First-principles data

| crystal | symmetry | system | theory | result |
|---|---|---|---|---|
| Sc₅ZrN₄ | C2/m | - | Meep, on r2SCAN | extinction ratio of the wire-grid polariser at a wavelength of 248 nm 26.8 dB |
| AuCu3-type YPd₃ | - | - | DFT (r2SCAN) | electron-phonon resistivity at 300 K 6.8 μΩ·cm |
| Sc₄Zn₃Ga | R-3m | (12-38) facet | DFT (r2SCAN) | workfunction 3.60 eV |
| Zr₃AsTe₃ | R3m | - | r2SCAN+rVV10 | max. atomic moment 0.16 μB; Js 0.03 T; magnitude of the spin polarisation of the Fermi-level density of states 8 %; energy by which FM order is favored over the best competing order 5 meV per magnetic atom |